DFT results

clean a-HfO2 surface, reaction Mo(PhEt)2 → Mo(PhEt)* + PhEt (Mo(PhEt)2 = bis(ethylbenzene)molybdenum), supercell area 1.19 nm², p_gas = 10 Pa; transition-state theory on optB88-vdW//r2SCAN+rVV10 (remark: r2SCAN+rVV10 missed its lab check on sticking probabilities; a higher saddle may lie on the way; a lower path may exist; an unconfirmed saddle; an upper limit; crowded by its periodic images; one patch of a glass that a learned potential made); Ea(from adsorbed state, 250 °C) in the Arrhenius rate law 1.67 eV; log k (base 10, k in s⁻¹) for the surface reaction from the adsorbed state at 250 °C -3.5
bare copper(110), reaction [C4H9S]* + MoCl5 → Cl* + [C4H9S]MoCl4 at a full inhibitor layer of butanethiol (bound by BuSH → C4H9S* + ½ H2; 5.6 per nm²), less one molecule per cell,, supercell area 1.08 nm², p_gas = 10 Pa; transition-state theory on optB88-vdW//r2SCAN+rVV10 (remark: not checked against measurements; from a constrained structure, not a true saddle; the adsorbed precursor is ionized, so this holds only at about one per cell; the top may be a constrained point on the way into the layer; with estimated vibrations); common logarithm of the net per-site reaction rate in s⁻¹ at 250 °C, competition from other reactions ignored -2.7; common logarithm of the net per-site reaction rate in s⁻¹ at 400 °C, competition from other reactions ignored 2.2; common logarithm of the net per-site reaction rate in s⁻¹ at 550 °C, competition from other reactions ignored 3.8
amorphous SiO2 with 4.1 OH per nm², reaction O-[C4H12NSi]* + Mo(NMe2)4 → O-Mo(NMe2)3* + [C4H12NSi]NMe2 (Mo(NMe2)4 = tetrakis(dimethylamido)molybdenum) at a full inhibitor layer of bis(dimethylamino)dimethylsilane (bound by SiMe2(NMe2)2 + H* → SiC4H12N* + C2H7N; 2.1 per nm²), less one molecule per cell,, 1.45 nm² cell; r2SCAN+rVV10 (remark: an unconfirmed saddle; one patch of a glass that a learned potential made; the reference layer relaxed to a lower form; the slab has a lower form); transition-state Bader charge of the reacting O atom -1.69 e; transition-state Bader charge of the reacting Si atom 3.03 e; transition-state Bader charge of the reacting Mo atom 1.84 e; transition-state Bader charge of the reacting N atom -1.16 e
bare tungsten(110), reaction C6H5S* + H2 → PhSH + H* at a full inhibitor layer of benzenethiol (bound by PhSH → C6H5S* + ½ H2; 2.0 per nm²), surface cell area 1.48 nm²; RPBE//r2SCAN+rVV10 (remark: r2SCAN+rVV10 missed its lab check on layers' densities and losses); reaction energy to the adsorbed products, relative to the separated reactants 1.17 eV; reaction energy to the fully separated products, referenced to the separated reactants 1.61 eV; reaction energy for desorption of the gaseous product 0.44 eV
TiN (100), bare, reaction CCTBA → Co2(CO)5(C6H10)* + CO* (CCTBA = dicobalt hexacarbonyl tert-butylacetylene) at a full inhibitor layer of butanethiol (bound by BuSH → C4H9S* + ½ H2; 5.6 per nm²), less one molecule per cell,, supercell area 1.78 nm², p_gas = 10 Pa; transition-state theory on rev-vdW-DF2//r2SCAN+rVV10 (remark: not checked against measurements; from a constrained structure, not a true saddle; its electronic state is in doubt; the reference layer relaxed to a lower form; with estimated vibrations); log k (base 10, k in s⁻¹) for the surface reaction from the adsorbed state at 250 °C -37.3
bare ruthenium(0001), bis(ethylcyclopentadienyl)ruthenium adsorbed on a full inhibitor layer of (dimethylamino)dimethyl(octyl)silane (bound by SiMe2(nOct)(NMe2) → SiC12H28N* + ½ H2; 1.9 per nm²), surface cell area 1.57 nm²; rev-vdW-DF2//r2SCAN+rVV10 (remark: not checked against measurements; the inhibitors move aside, over an unknown barrier); non-dissociative adsorption energy (negative if bound) -0.85 eV